Compound	Space group	Functional	Lattice constant a [Å]	Lattice constant b [Å]	Lattice constant c [Å]
CdHgSBr	Cmmm, No. 65	vdW-DF2	9.952	17.951	5.670